First-principles data

Calculations on Y2Sc4TlPbC2 (I4/mmm, tetragonal) with DFT-r2SCAN yield a logarithmic mean energy of the phonons that couple in r2SCAN of 25.8 meV and a product of λ and the phonons' mean square energy of 157 meV².